DFT results

KNaIr4Zn2Ge4 (P4mm) | r2SCAN+rVV10 | surface energy weighted by Wulff facet area fractions 0.53 J m⁻² | proportion of the equilibrium particle surface occupied by the dominant facet type 71 % | ECS flatness 5 | particle elongation (Gibbs–Wulff construction) 1 | particle sphericity from the Wulff construction 0.62 | 5 nm particle formation energy -0.183 eV/atom
tetragonal Mg26Cd9SnTe36 (P-4m2, #115), (112) surface | DFT (r2SCAN) | γ_surf 0.46 J m⁻²
La6RhBi3Se2 (C2/m) | DFT (r2SCAN) | ΔEf -1.48 eV/atom
rhombohedral Ca2MgSnTe4 (R-3m, #166) | r2SCAN+rVV10 | mass per unit volume 4.98 g cm⁻³ | decomposition energy (negative if stable) 47 meV per atom | crystal binding energy relative to isolated atoms 3.71 eV/atom